Calculated properties

ZnTa2O6 in P42/mnm, S substituting for O (site 1 of 2), 2.08% S by r2SCAN -> calculated widest gap near the Fermi level 2.728 eV, calculated gap between filled and empty levels 2.728 eV; vs experiment: undoped ZnTa2O6 (Pbcn): band gap 4.36 eV
Co3Ga2Al in P4/mmm, neutral Al vacancy, 24-atom cell by PBEsol -> density of states within about 0.4 eV of the Fermi level 0.551 states/eV per atom
orthorhombic BiFS in Pnma, 2D slab, 3 monolayers by rVV10 (remark: doubtful) -> hole mass (harmonic mean over directions) 1.850 m_e
rhombohedral Ca₄S₃ in R3̄m, (112̄0) surface plane, 9.9 Å slab by r2SCAN -> surface energy 0.90 J/m2
orthorhombic ordered Cd₀.₅Hg₀.₅S₀.₂₅Te₀.₇₅ in Pmm2, neutral Cu at an interstitial site, supercell of 32 atoms by r²SCAN+SOC -> calculated gap between filled and empty levels 0.000 eV
cubic Ag₃Te₄V in P4̄3m, Bi-on-Te substitution, Bi doping level: 25% by HSE06 -> calculated widest gap near the Fermi level 0.880 eV, calculated gap between filled and empty levels 0.000 eV
tetragonal CCaNNi in P4/nmm by LDA (remark: doubtful: it includes the strain energy of another functional's geometry) -> energy of formation -0.72 eV/atom
Cu2InAlO4 in P2/m, Cl substituting for O (next to 1 Al, 1 Cu and 2 In), 1 in 16 by PBEsol -> substitution energy 4.02 eV
hexagonal CoRu₂ in P6̄m2, (112̄0) surface plane, 7.9 Å slab by r²SCAN+rVV10 -> net moment 0.97 μB/atom
monoclinic ordered Sn₀.₈Ge₀.₂SSe in Cm, 2D slab, layer count 1 by PET-OMat-S (machine-learned potential) (remark: doubtful: it includes the strain energy of another functional's geometry) -> energy of formation -0.29 eV/atom
Ga5NPAs3 in Imm2, (100) surface, 7.6 Å film by WC (remark: doubtful: it includes the strain energy of another functional's geometry) -> surface energy 0.68 J/m2
orthorhombic CoSiZr in Pnma, (001) surface plane, 14.1 Å slab by r²SCAN+SOC -> density of states within about 0.2 eV of the Fermi level 0.776 states/eV per atom
orthorhombic Co₅FeMn₆ in Immm, (001) surface plane, 11.9 Å slab by PBEsol -> surface energy 2.80 J/m2
tetragonal HNRa in I4mm, C-on-N substitution, 1 in every 8 substituted by r2SCAN -> calculated widest gap near the Fermi level 0.524 eV, calculated gap between filled and empty levels 0.000 eV
tetragonal In₄Pd₅Zr in P4/mmm by HSE06 -> density of states within about 0.2 eV of the Fermi level 0.302 states/eV per atom
monoclinic GePdSe₃ in C2/m, Sb-on-Se substitution (site 1 of 3), 1 in every 18 substituted by PBEsol (remark: doubtful: it includes the strain energy of another functional's geometry) -> substitution energy 1.10 eV